PET-MAD-S 1.6 (machine-learned potential) predicts that dipotassium ditelluride (space group #55) (-1.6% biaxial strain in the (001) plane) has a total energy per atom referenced to zero strain of 2.064 meV per atom and an average in-plane normal stress (+ tensile, − compressive) of -0.595 GPa.

DFT (PBEsol) gives TiNa2TeO6 (space group #146) a relative permittivity εr (electronic contribution, averaged over directions) of 3.886, a long-wavelength index of refraction (isotropic average) of 1.971 and an extraordinary minus ordinary refractive index of -0.403.